* Ag3IrI2Cl6 (space group C2/m, No. 12): r2SCAN+rVV10 states at the Fermi level per eV per atom of its element (Ag 4d) 0.53, states at the Fermi level per eV per atom of its element (Ir 5d) 1.59, states at the Fermi level per eV per atom of its element (I 5p) 1.25, states at the Fermi level per eV per atom of its element (Cl 3p) 0.42
* CaCdGe (space group P$\bar{6}$2m, No. 189): r²SCAN interband ε2 (3 eV) 17, interband ε2 (5 eV) 4.5
* KHf$_{2}$S$_{4}$ (space group P2/m, No. 10): r2SCAN+rVV10 states at the Fermi level per eV per atom of its element (Hf 5d) 0.79, states at the Fermi level per eV per atom of its element (S 3p) 0.096
* W2CrRh9 (space group P4/mmm): r²SCAN formation energy -0.2 eV per atom
* Y5Ni2Si (space group I4/mcm): r²SCAN volume 23 Å³ per atom
* TaNbCTe$_{2}$ (space group P3m1, No. 156): r2SCAN+rVV10 states at the Fermi level per eV per atom of its element (Ta 5d) 0.27, states at the Fermi level per eV per atom of its element (Nb 4d) 0.32, states at the Fermi level per eV per atom of its element (C 2p) 0.024, states at the Fermi level per eV per atom of its element (Te 5s) 0.004, states at the Fermi level per eV per atom of its element (Te 5p) 0.12
* Ti$_{3}$NiRu$_{2}$ (space group P4/mmm, No. 123): r²SCAN shear modulus 94.7 GPa, Young's modulus 246 GPa, Poisson ratio 0.30, density 7.94 g/cm³, hydrostatic bulk modulus 205 GPa, universal anisotropy index 0.12
* NHS$_{2}$O$_{4}$F$_{2}$ (space group P2$_{1}$, No. 4): r2SCAN+rVV10 shifted to the HSE06 gap refractive index at 589 nm (at 31° from c) 1.52, refractive index at 589 nm (along b) 1.56, refractive index at 589 nm (at 18° from a) 1.59
* La$_{3}$Mg$_{2}$In (space group Cmmm, No. 65): r²SCAN elastic constant (C11) 81.0 GPa, elastic constant (C12) 4.5 GPa, elastic constant (C13) 33.1 GPa, elastic constant (C22) 73.6 GPa, elastic constant (C23) 31.7 GPa, elastic constant (C33) 52.2 GPa
* LiPtCd2 (space group Fm-3m): r²SCAN interband ε2 (3 eV) 5.5, interband ε2 (5 eV) 3.4
* Tm$_{2}$NiAs$_{2}$ (space group P6$_{3}$/mmc, No. 194): r²SCAN states at the Fermi level per eV per atom of its element (Tm 5d) 0.31, states at the Fermi level per eV per atom of its element (Ni 3d) 0.22, states at the Fermi level per eV per atom of its element (As 4s) 0.001, states at the Fermi level per eV per atom of its element (As 4p) 0.065
* CsHfHTe$_{2}$ (space group P2$_{1}$/m, No. 11): r2SCAN+rVV10 nearest neighbours (Hf–H) 1.86 Å, nearest neighbours (Cs–H) 2.83 Å, nearest neighbours (Hf–Te) 2.84 Å